- wurtzite GaN (space group P63mc), gallium antisite on the nitrogen site, charge -1, spin 1/2, about Cs symmetry, nucleus: Ga with 4 Ga at 2.20 to 2.26 Å, part of the defect and with the most spin: PBEsol on HSE06 geometries quadrupole coupling eQVzz/h of ⁶⁹Ga 70.8 MHz, net spin on the atom (in its Voronoi cell) 0.310 electrons